Computed values

When InSnCu2Au2 in I4mm, No. 107 is calculated with r²SCAN, the wavenumber of the lowest-lying optical phonon at the Brillouin zone centre (negative if imaginary) is 40.06 cm^-1.